First-principles data

α-cristobalite SiO2 (101) with silanol number α_OH = 4.9 nm⁻² (single silanols), Al atom (in CH3AlClO3; bonded to C and Cl, and to 2 O of the surface) of the adsorbed product of the step O-AlMeCl* + O3 → O-AlCl(CH2-OOOH)* (earlier: AlMe2Cl monomer binds at O-H and loses Me as CH4), surface concentration Γ = 0.61 nm⁻²; r²SCAN+rVV10 (remark: the product may have lower forms); bonded Al–C distance: 2.00 Å; bonded Al–Cl distance: 2.15 Å; shortest adsorbate–surface Al–O distance: 1.73 Å; largest Al(adsorbate)–O(surface) bond distance: 1.87 Å; vertical position with respect to the top non-H surface atom prior to adsorption: 0.9 Å